loss of Cl⁻ from AlFCl2 on gas-phase electron attachment to leave neutral AlFCl by CCSD(T)//ωB97X-D3(BJ) (remark: not checked against measurements) => reaction threshold energy from thermochemistry at 0 K 1.46 eV
supported Mo cluster (5 atoms) on clean TiO2(110) in the rutile structure, lowest-energy geometry found, no chemical reaction with the support by PBEsol (remark: the same calculation in r2SCAN+rVV10 missed its lab check; depends on the slab's thickness) => −E_form per atom of the adsorbed cluster, relative to isolated adatoms (positive = stable) 2.03 eV, E_(N−1) + E_1 − E_N (adsorbed clusters and isolated adatom) 3.07 eV, energy per atom relative to the bulk metal 1.92 eV, E_b/n relative to isolated gas-phase atoms (positive = bound) 5.20 eV, ΔE of fission into supported clusters of size 3 and 2 3.99 eV
the reaction SiF2I* → SiFI* + F* on Si-terminated TaSi2(10-12) by RPBE//rev-vdW-DF2 (remark: not checked against measurements) => reaction energy with each species adsorbed separately 0.39 eV
hydroxylated α-cristobalite SiO2(101) (single silanols, 4.9 OH/nm²), band of the bend of OH bonded to Hf (mixed with the Hf-O stretch of OH bonded to Hf; bend of OH bonded to Hf and Si; one mode per cell) at the reacting site after the step Hf-O-H* + SiCl4 → Hf-O-SiCl3* + HCl (earlier: HfCl4 binds at O-H and loses Cl as HCl, then H2O replaces the grafted group's Cl with OH, releasing HCl (three times)), supercell cross-section 1.6 nm² by PBEsol (remark: such values missed their lab check in r2SCAN+rVV10; the product may have lower forms; less sure, as it couples to atoms that were held) => harmonic frequency 534 cm⁻¹